compound & space group & theory & result \\
\hline
Ge$_2$LaZn$_2$ & #139 & r2SCAN & volume 20.0 Å³/atom \\
AlCa$_2$Ir$_2$ & #15 & r2SCAN & interband ε2 (0.5 eV) 34; interband ε2 (0.75 eV) 28; interband ε2 (1 eV) 26; interband ε2 (1.25 eV) 19; interband ε2 (1.5 eV) 18; interband ε2 (2 eV) 15 \\
InMgSn$_4$ & #12 & r2SCAN & elastic constant (C11) 72.7 GPa; elastic constant (C12) 37.5 GPa; elastic constant (C13) 48.7 GPa; elastic constant (C22) 60.0 GPa; elastic constant (C23) 44.7 GPa; elastic constant (C33) 49.6 GPa \\
CsGeKS$_3$ & #12 & r²SCAN+rVV10 & nearest neighbours (Ge–S) 2.15 Å; nearest neighbours (K–S) 3.15 Å; nearest neighbours (Cs–S) 3.46 Å \\